Simulation summary

## PbGeAs2 [I-42d]
HSE06+D3 results
theoretical band gap: 0.00 eV

## Cu3Se2S2 [I213]
r²SCAN, from the Fermi surface results
directionally averaged Drude plasma energy: 1.31 eV

## Be1 S4 Zn3 [P-43m]
r²SCAN results
ρ: 3.80 g/cm³
ΔE vs. competing phases: 20 meV/atom
E_coh per atom: 3.53 eV per atom

## Cs2InBi [I41cd]
r²SCAN+rVV10 results
E_form: -0.43 eV per atom

## Sb2 Ta2 W3 [I4/mmm]
r²SCAN results
bulk modulus K: 86 GPa

## Al2 As1 Ga4 Sb5 [P3m1]
r²SCAN+rVV10 results
E_form: -0.25 eV per atom

## CaMg(O2)2 [P21/c]
HSE results
theoretical band gap: 5.76 eV

## thoreaulite (SnTa2O6), gap: G0W0
the Bethe-Salpeter equation (on r²SCAN's bands) results
BSE-calculated electron–hole binding energy of the lowest-lying spin-singlet exciton: 0.308 eV
energy of the first bright exciton relative to the lowest singlet exciton: 165 meV
energy difference ΔE between the first non-dark singlet state and the lowest singlet state: 149 meV
energy of the lowest singlet exciton relative to the lowest triplet: 10.7 meV